In2AlSb3 (C222) by DFT (LDA) (remark: doubtful: the gap is so narrow that the bands may be crossed or inverted) → theoretical energy band gap 0.07 eV
hexagonal HoCo₃Ga₂ (P6/mmm) by DFT-PBE → lattice constant a 8.948 Å, cell parameter along the c axis 3.837 Å
trigonal Au₃In (P-3m1) by DFT-PBEsol → mean density of states in a window of roughly ±0.2 eV centred on EF 0.353 states/eV per atom
tetragonal Mn₃Co₂Ni (P4/mmm) by DFT-PBE → V/N 11.9 A^3/atom
rhombohedral Cu₃NbSe₃S (R3m), +2% equibiaxial strain in (11-20) by PBE+D3(BJ)-ATM → V/N 22.0 A^3/atom
hexagonal MoSSe (P-6m2), [11-20] axis strained uniaxially by +1% by GFN1-xTB (tight binding) (remark: doubtful: it relaxed to a cell whose proportions differ from the given one's by over 8%) → V/N 19.1 A^3/atom
rhombohedral Ta₄Nb₃C₇ (R-3m), -1% equibiaxial strain in (0001) by DFT-PBE → lattice constant a 3.136 Å, cell parameter along the c axis 54.70 Å, volumetric mass density 11.62 g/cm3, mean NN distance 2.224 Å, smallest first-neighbour distance of niobium 2.229 Å, longest Nb bond length in the first coordination shell 2.242 Å
orthorhombic ZnSn₃O₄ (Pmm2) by r²SCAN+D3(BJ) → CBM effective mass 0.47 m₀
hexagonal germanium(II) telluride (GeTe) (P6₃/mmc) by rev-vdW-DF2 → volumetric mass density 6.078 g/cm3, mean NN distance 3.017 Å, lattice constant a 4.159 Å, cell parameter along the c axis 7.303 Å, closest interatomic contact involving germanium 3.017 Å [measured: GeTe (R3m): density = 6.19 g/cm³ (298 K)]
rhombohedral ordered Sn₀.₅Ge₀.₅S₀.₂₅Se₀.₇₅ (R-3m) by SCAN → E_f -0.26 eV atom⁻¹
Sc2Pd3Al3 (P-4m2) by DFT-r2SCAN → E_f -0.69 eV atom⁻¹
Au2In (P63/mmc) by DFT-PBEsol → V/N 18.6 A^3/atom